Simulation summary

Task: estimate the r²SCAN+U+rVV10 result for Mg3MnCl8 (space group R-3m).
Answer: m<sub>e</sub>* 6.20 m0

Q: What does r²SCAN+rVV10 give for C<sub>7</sub>H<sub>6</sub>Cl<sub>4</sub>N<sub>2</sub>O<sub>2</sub> (space group Cc, no. 9)?
A: The m<sub>e</sub>* is 5.10 m0.

Q: What does r²SCAN+rVV10 give for Rb<sub>4</sub>HBr<sub>2</sub>Cl (space group P2/m, no. 10)?
A: The m<sub>e</sub>* is 1.30 m0.

Task: estimate the r²SCAN+U+rVV10 result for VICl (space group C2/m).
Answer: m<sub>e</sub>* 2.70 m0

Task: estimate the DFT-r2SCAN result for gasparite-(La) (lanthanum arsenate).
Answer: m<sub>e</sub>* 0.59 m0

Task: estimate the DFT-r2SCAN result for SrCuW<sub>2</sub>O<sub>8</sub> (space group P-1, no. 2).
Answer: m<sub>e</sub>* 6.80 m0

Q: What does r²SCAN+rVV10 give for RbInIBr (space group P4/mmm, no. 123)?
A: The m<sub>e</sub>* is 0.39 m0.

Task: estimate the r²SCAN+rVV10 result for AcMgGeCl (space group R-3m, no. 166).
Answer: m<sub>e</sub>* 0.70 m0